[DFT-PBEsol] α-cristobalite SiO2(101) surface with 4.9 single silanol groups per nm², band of the wag of CH2 bonded to C and N (mixed with the umbrella of CH3 bonded to C; 4 modes per cell) at the reacting site after the step O-H* + Hf(NEt2)4 → O-Hf(NEt2)3* + HNEt2, 1.6 nm² per periodic cell (remark: not checked against measurements; the product may have lower forms): IR intensity per cell with the field normal to the surface = 32 km/mol
[DFT-PBEsol] β-Si3N4(0001) functionalized with NH2 at 6.0/nm² and NH at 6.0/nm², band of the free N-H stretch of hydrogen-bonded NH2 bonded to Si (the higher in wavenumber of 2 such; one mode per cell) at the reacting site after the step N-HfCl(NH2)2* + NH3 → N-Hf(NH2)3* + HCl (earlier: HfCl4 binds at N-H and loses Cl as HCl, then NH3 replaces the grafted group's Cl with NH2, releasing HCl (twice)), 1.5 nm² per periodic cell (remark: not checked against measurements; the product may have lower forms): IR intensity per cell with the field normal to the surface = 0.3 km/mol
[rev-vdW-DF2] otherwise H-covered Si(110), band of the Si-H stretch of SiH bonded to three Si (the lower in wavenumber of 2 such; one mode per cell) at the reacting site after the step H2O(g) → OH* + H* (at two bonded surface atoms (bare Si and bare Si)), 1.3 nm² cell (remark: not checked against measurements; the product may have lower forms): IR intensity per cell with the field normal to the surface = 18 km/mol